Calculated properties

| crystal | case | method | remark | result |
|---|---|---|---|---|
| hydroxylated rutile SnO2(110) with terminal OH at 4.7 nm⁻² and bridging OH at 4.7 nm⁻² | reaction O-H* + SnCl2 → O-SnCl* + HCl (first ligand exchange), periodic surface cell, 1.29 nm² | r2SCAN+rVV10 | sensitive to the slab's thickness | d(H–Cl) at the TS (bond formed) 1.37 Å; d(Sn–O) at the TS (bond formed) 2.08 Å; d(O–H) at the TS (bond cleaved) 1.55 Å; d(Sn–Cl) at the TS (bond cleaved) 3.07 Å; minimum possible magnitude of the imaginary frequency at the saddle point 99 cm-1 |
| 2×1-reconstructed Si(100) surface with each dimer atom capped by a single hydrogen atom | reaction Si-H* + PCl3 → Si-PCl2* + HCl (ligand exchange on a hydrogen-ended surface), slab area 1.18 nm² per cell | r2SCAN+rVV10 | - | TS bond length of the new H-Cl bond 2.01 Å; TS bond length of the new P-Si bond 2.58 Å; TS bond length of the scissile Si-H bond 1.58 Å; TS bond length of the scissile P-Cl bond 2.51 Å |